DFT results

LaScO3/BaSn0.5Zr0.5O3 heterojunction on a (001) BaSn0.5Zr0.5O3 substrate | a dielectric-dependent hybrid with spin–orbit coupling (remark: this method failed a lab check: barrier for electrons) | electron barrier from the first layer into the second: 0.0213 eV
In0.25Ga0.75As0.625Sb0.375/In0.125Ga0.875As0.875Sb0.125 heterojunction on a (001) InP substrate | HSE06 with spin–orbit coupling | electron barrier from the first layer into the second: -0.111 eV | hole barrier from the first layer into the second: 0.189 eV | calculated first layer's gap: 0.496 eV | calculated second layer's gap: 0.574 eV
Al0.1875Ga0.8125As0.25P0.75/GaP heterojunction on a (110) GaP substrate | HSE06 with spin–orbit coupling | electron barrier from the first layer into the second: 0.158 eV | hole barrier from the first layer into the second: 0.120 eV | calculated first layer's gap: 1.94 eV | calculated second layer's gap: 2.22 eV
Ga0.875In0.125Sb/In0.3125Al0.25Ga0.4375As0.3125Sb0.6875 heterojunction on a (110) AlAs0.25Sb0.75 substrate | HSE06 with spin–orbit coupling | electron barrier from the first layer into the second: -0.0536 eV | hole barrier from the first layer into the second: 0.287 eV | calculated first layer's gap: 0.516 eV | calculated second layer's gap: 0.749 eV
β-In0.25Al0.75GaO3/β-Ga2O3 heterojunction on a (−201) β-Ga2O3 substrate | a dielectric-dependent hybrid with spin–orbit coupling | electron barrier from the first layer into the second: -0.544 eV | calculated first layer's gap: 5.53 eV | calculated second layer's gap: 5.05 eV
Ga0.3125Al0.6875Sb/Al0.6875Ga0.3125As0.625Sb0.375 heterojunction on a (001) GaAs0.375Sb0.625 substrate | HSE06 with spin–orbit coupling | electron barrier from the first layer into the second: -0.0571 eV | hole barrier from the first layer into the second: 0.452 eV | calculated first layer's gap: 1.05 eV | calculated second layer's gap: 1.45 eV
Al0.9375Ga0.0625N/Al0.4375Ga0.5625N on GaN(0001) | HSE06 with spin–orbit coupling | electron barrier from the first layer into the second: -0.732 eV | calculated first layer's gap: 4.93 eV | calculated second layer's gap: 4.00 eV
Ge0.125Si0.875/Ge0.25Si0.75 heterojunction on a (001) Ge0.25Si0.75 substrate | HSE06 with spin–orbit coupling | electron barrier from the first layer into the second: 0.103 eV | hole barrier from the first layer into the second: -0.0800 eV | calculated first layer's gap: 0.997 eV | calculated second layer's gap: 1.02 eV
Al0.1875Ga0.8125As/In0.125Ga0.875As0.75P0.25 on GaAs(001) | HSE06 with spin–orbit coupling | electron barrier from the first layer into the second: -0.132 eV | hole barrier from the first layer into the second: -0.0251 eV | calculated first layer's gap: 1.53 eV | calculated second layer's gap: 1.38 eV
β-Ga1.75In0.25O3/β-In0.5Al0.5GaO3 heterojunction on a (001) β-In0.5Al0.5GaO3 substrate | a dielectric-dependent hybrid with spin–orbit coupling | electron barrier from the first layer into the second: 0.172 eV | calculated first layer's gap: 4.66 eV | calculated second layer's gap: 4.66 eV
In0.3125Al0.6875As/In0.5625Al0.4375As0.4375P0.5625 on InAs0.4375P0.5625(110) | HSE06 with spin–orbit coupling | electron barrier from the first layer into the second: -0.116 eV | hole barrier from the first layer into the second: 0.0825 eV | calculated first layer's gap: 1.33 eV | calculated second layer's gap: 1.30 eV
Si/Si0.75Ge0.21875Sn0.03125 on Si0.5Ge0.5(001) | HSE06 with spin–orbit coupling | electron barrier from the first layer into the second: 0.243 eV | hole barrier from the first layer into the second: -0.150 eV | calculated first layer's gap: 0.793 eV | calculated second layer's gap: 0.885 eV
InSb0.5625As0.4375/Al0.25In0.75Sb heterojunction on a (001) InSb0.5625As0.4375 substrate | HSE06 with spin–orbit coupling (remark: a layer has next to no gap) | electron barrier from the first layer into the second: 0.698 eV | hole barrier from the first layer into the second: -0.150 eV | calculated first layer's gap: 0.0143 eV | calculated second layer's gap: 0.562 eV
ZnTe/Mg0.3125Zn0.6875Te heterojunction on a (001) ZnTe substrate | HSE06 with spin–orbit coupling | electron barrier from the first layer into the second: 0.0246 eV | hole barrier from the first layer into the second: 0.199 eV | calculated first layer's gap: 1.99 eV | calculated second layer's gap: 2.21 eV
InP0.875As0.125/InP heterojunction on a (110) GaP0.25Sb0.75 substrate | HSE06 with spin–orbit coupling | electron barrier from the first layer into the second: 0.0358 eV | hole barrier from the first layer into the second: 0.0556 eV | calculated first layer's gap: 1.16 eV | calculated second layer's gap: 1.25 eV
BaZrO3/KNbO3 heterojunction on a (001) SrZrO3 substrate | a dielectric-dependent hybrid with spin–orbit coupling (remark: this method failed a lab check: barrier for electrons) | electron barrier from the first layer into the second: -1.97 eV